## a-InGaZnO4, O atom (bonded to 2 In and 2 Ga; 3.84 Å from the defect) at interstitial H (charge -1; as a hydroxyl; nearest metals Zn at 2.6 Å, Zn at 2.7 Å, In at 2.7 Å, In at 2.9 Å and Zn at 3.4 Å)
LAK on r2SCAN geometries results
remark: such values missed their lab check; a learned potential made the glass; it may ionize in a larger cell; metals trap two of the electrons, and in HSE06 such forms are almost never as stable as charge +1
C_Q(¹⁷O): 2.63 MHz